{"formula": "K5CoSeO2", "sg": "P4/mmm, No. 123", "xc": "evGW0@r2SCAN", "computed bandgap [eV]": 1.00}
{"formula": "HfNbCoSi2", "sg": "C2/m, No. 12", "case": "biaxial ε_∥ = -3%, (010) plane", "xc": "r²SCAN", "computed bandgap [eV]": 0.00}